First-principles data

r2SCAN run on sodium niobium oxide Na3NbO4 in C2/m finished: potential vs. Na metal for removing the least tightly bound Na atom = 4.29 V, negative of the relaxation volume of the lowest-energy Na vacancy = -4.1 Å³, E_bind (least tightly bound Na atom) = 4.29 eV, net magnetic moment of the cell with one Na atom removed relative to the pristine cell = 1 μ_B, initial Na extraction voltage = 4.29 V